Simulation summary

| Crystal | Symmetry | Functional | Second-order elastic constant C11 [GPa] | Second-order elastic constant C12 [GPa] | Second-order elastic constant C13 [GPa] | Second-order elastic constant C22 [GPa] | Second-order elastic constant C23 [GPa] | Second-order elastic constant C33 [GPa] |
|---|---|---|---|---|---|---|---|---|
| monoclinic Ba₂ZnGaN | No. 11 | r2SCAN+rVV10 | 59.7 | 27.6 | 28.1 | 58.7 | 28.3 | 56.8 |